Computed values

Q: What does PBEsol give for a (001) slab of TiV3 (space group No. 63) (thickness t = 8.4 Å)?
A: The specific surface energy is 2.3 J/m².

Task: estimate the PBEsol result for a (11-20) slab of HgInPSe (space group No. 160) (thickness t = 10.5 Å).
Answer: VBM depth below vacuum 5.3 eV